{"compound": "MgBe2TeO6", "space_group": "R-3", "method": "DD-r2SCANH with spin-orbit coupling", "excess of the least direct gap over the band gap by DD-r2SCANH [eV]": 0.02}
{"compound": "Li2CuGaP2", "space_group": "P-4m2", "method": "HSE06", "calculated least direct gap [eV]": 1.41}